First-principles data

According to r2SCAN, Sr2Au4Al3Sn (space group P-4m2) has a B_0 of 79 GPa.